First-principles data

PET-OMat-S (machine-learned potential) gives NaLi$_2$Rh$_3$S$_6$ (R$\bar{3}$, #148) a speed of sound (shear waves, polycrystal) of 2.734 km/s and an elastic Debye temperature θ$_D$ of 354.5 K. PBEsol gives MnFe$_2$MgN (P4/mmm, #123) a speed of sound (shear waves, polycrystal) of 4.139 km/s and an elastic Debye temperature θ$_D$ of 623.1 K. MACE-MPA-0 (machine-learned potential) predicts that Ti$_3$GaO$_6$ (R3, #146) has a speed of sound (shear waves, polycrystal) of 3.588 km/s and an elastic Debye temperature θ$_D$ of 547.5 K. PBEsol predicts that Sr$_2$Zr$_3$O$_8$ (C2/m, #12) has a speed of sound (shear waves, polycrystal) of 3.148 km/s and an elastic Debye temperature θ$_D$ of 424.2 K. PET-MAD-S 1.6 (machine-learned potential) predicts that SiC$_3$N$_4$ (Pm, #6) has a speed of sound (shear waves, polycrystal) of 7.928 km/s and an elastic Debye temperature θ$_D$ of 1334 K. r²SCAN predicts that SnSiGe2Se8 (C2) has a speed of sound (shear waves, polycrystal) of 1.660 km/s and an elastic Debye temperature θ$_D$ of 178.5 K. SevenNet-l3i5 (machine-learned potential) gives Rb$_4$IBr$_3$F$_4$ (Amm2, #38) a speed of sound (shear waves, polycrystal) of 1.304 km/s and an elastic Debye temperature θ$_D$ of 141.6 K. MACE-MPA-0 (machine-learned potential) predicts that Au$_3$Sn$_3$BiSb$_2$ (P1, #1) has a speed of sound (shear waves, polycrystal) of 1.044 km/s and an elastic Debye temperature θ$_D$ of 117.8 K.